HSE06 gives yttrium-site calcium in orthorhombic perovskite lanthanum yttrium oxide (1 of 8 replaced) (remark: doubtful: the k-mesh, or the interpolation on it, may be too coarse) a theoretical max. energy gap near E<sub>F</sub> of 6.131 eV and a theoretical ε(lowest unoccupied) − ε(highest occupied) of 0.000 eV.
HSE06 gives tetragonal ordered Ga<sub>0.8</sub>Al<sub>0.2</sub>Sb [I-4m2] an a-axis length of 4.351 Å, a cell length c of 30.66 Å, a theoretical density of 5.234 g/cm^3, an average nearest-neighbor distance of 2.660 Å and a min. internuclear distance of 2.659 Å.
HSE06 gives the trigonal TiWSiC<sub>3</sub> (11-20) surface [P3m1] (4.7 Å slab) (remark: doubtful: it includes the strain energy of another functional's geometry) an E<sub>surf</sub> of 1.96 J m⁻².
optB88-vdW gives tetragonal RuTiBa<sub>2</sub>O<sub>6</sub> [P4/mmm] a DOS within ~0.4 eV of E<sub>F</sub> of 0.371 states/eV per atom.
HSE06 predicts that hafnium-site scandium in orthorhombic NbTiHf<sub>2</sub>Si<sub>8</sub> [C222] (1 of 8 replaced) has a DOS within ~0.4 eV of E<sub>F</sub> of 0.215 states/eV per atom.
PET-OMat-S (machine-learned potential) gives the trigonal Co<sub>2</sub>RhLa<sub>6</sub> (11-20) surface [P-31m] (10.4 Å slab) an E<sub>surf</sub> of 0.67 J m⁻².
r²SCAN gives monoclinic BiTa<sub>5</sub> [P2/m] a DOS within ~0.4 eV of E<sub>F</sub> of 0.655 states/eV per atom.
MACE-MPA-0 (machine-learned potential) gives rhombohedral Co<sub>9</sub>NbTa<sub>2</sub> [R-3m] an elastic stiffness constant C<sub>44</sub> of 86.51 GPa, a Poisson's ratio (Hill) of 0.313, a longitudinal wave velocity of the polycrystalline aggregate of 5.820 km s⁻¹, an isotropic aggregate V<sub>S</sub> of 3.036 km s⁻¹ and a Debye temperature Θ<sub>D</sub> from the average sound velocity of 439.6 K.
TM gives monoclinic NiCo<sub>4</sub>Ru<sub>3</sub>Fe<sub>2</sub> [Pm] (remark: doubtful: it includes the strain energy of another functional's geometry) a formation energy from the elements of 0.16 eV/atom.
r2SCAN+D3(BJ)-ATM predicts that a neutral vacant phosphorus site (site 1 of 4) in orthorhombic Al<sub>3</sub>Ga<sub>4</sub>P<sub>7</sub> [Imm2] (28-site supercell, all Δμ = 0 relative to the elemental phases) has an energy of formation of 4.30 eV.
PET-OMAD-S (machine-learned potential) predicts that monoclinic V<sub>2</sub>Ta<sub>3</sub>C<sub>5</sub> [C2/m] has a K<sub>0</sub> of 278 GPa.
r²SCAN gives monoclinic HgCd<sub>5</sub>Se<sub>4</sub>Te<sub>2</sub> [Cm] an a-axis length of 16.43 Å, a lattice parameter b of 4.447 Å and a cell length c of 10.57 Å.